HSE06 gives K2BaS2 in P-3m1 a calculated E$_g$ of 3.7 eV.
Boltzmann equation in PET-MAD (on a structure that the potential relaxed and DFT didn't) predicts that AuCs$_3$Se$_2$ in R-3c (temperature: 300) has a thermal-conductivity-weighted median phonon mean free path at room temperature from the BTE with a machine-learning interatomic potential of 15.3 nm.
HSE06+D3 gives Bi$_3$LuO$_4$Se$_2$ in Cm a calculated lowest direct bandgap of 2.31 eV and a calculated density of 9.91 g/cm3.
r2SCANh predicts that FLaN$_2$Ti in Cc has an E$_f$ of -2.4 eV/atom.
r2SCAN+rVV10 predicts that GeLi$_2$N$_2$ in P2$_1$/c has a calculated density of 3.84 g/cm3 and a cohesive energy E$_c$ of 3.96 eV/atom.
r2SCAN+rVV10 predicts that GdS$_2$ in P2$_1$/c has an atomic volume of 20 Å³/atom.
an independent-particle absorption spectrum (r2SCAN+rVV10, shifted to HSE06's gap) gives F$_7$Lu$_2$Rb in Pmmn (gap: HSE06, wavelength: 589, thickness: 500) a ν$_d$ of 103.9.
r2SCAN+rVV10 gives CuHfS$_4$Sc in P3m1 an atomic volume of 20 Å³/atom.
r2SCAN predicts that perovskite-type BDyRh$_3$ has a calculated density of 11.04 g/cm3, a signed distance to the hull of all other phases (positive above) of -53 meV atom⁻¹ and a density of states at the Fermi energy of 0.60 per eV per atom.
r2SCAN predicts that perovskite EuH$_3$Li has a bulk modulus of 49 GPa.
PBEsol+DMFT at 600 K, paramagnetic gives CdCl2-type Cl$_2$Mn (double counting: following, kelvin: 600) an E$_g$ (DMFT, paramagnetic) of 5.3 eV, a DMFT long-time local moment along one axis in the paramagnetic state, maximum over sites of 4.9 μ_B and a maximum instantaneous local moment along a single axis (DMFT) of 4.88 μ_B.
r2SCAN predicts that MgFeGa2 in Pnma has an atomic volume of 16 Å³/atom.
r2SCAN gives Be$_4$GeRh$_5$ in R-3m a calculated density of 9.20 g/cm3, a signed distance to the hull of all other phases (positive above) of 8 meV atom⁻¹, a cohesive energy E$_c$ of 5.29 eV/atom and a density of states at the Fermi energy of 0.24 per eV per atom.
r2SCAN+U predicts that O$_4$V$_3$ in Fdd2 has an atomic volume of 10 Å³/atom.
HSE06 gives Ra2PbSn2S5 in P-1 a calculated E$_g$ of 2.1 eV.
HSE06 gives WO3 in P63 a calculated E$_g$ of 3.7 eV. Measurements on WO3 (phase not stated) find a band gap of 2.8 eV (orthorhombic).
r2SCAN+U predicts that O$_6$V$_5$ in P-1 has a shear elastic modulus of 99.9 GPa and a Young's modulus of elasticity of 251 GPa.
PBE gives HfMo$_4$Si$_3$ in I4/mcm an E$_f$ of -0.3 eV/atom.
r2SCANh predicts that Ag$_2$S$_4$W in I-42m has a calculated lowest direct bandgap of 2.45 eV, a calculated density of 4.87 g/cm3 and a signed distance to the hull of all other phases (positive above) of 69 meV atom⁻¹.
r2SCAN gives MgFe2SiN4 in Pmn21 a calculated density of 4.15 g/cm3, a signed distance to the hull of all other phases (positive above) of 46 meV atom⁻¹ and a cohesive energy E$_c$ of 5.07 eV/atom.
r2SCAN predicts that Li$_2$O$_7$Os$_2$Pb in I4/mmm has an atomic volume of 11 Å³/atom.
r2SCAN gives B$_2$GdRe$_3$ in P6/mmm a net magnetic moment μ of 1.1 μ_B/atom.
optB86b-vdW predicts that Tl2ThF6 in P-62m has a calculated density of 7.96 g/cm3 and a signed distance to the hull of all other phases (positive above) of -2 meV atom⁻¹.
r2SCAN+U gives F$_7$KNi$_2$ in Imma an E$_f$ of -2.1 eV/atom.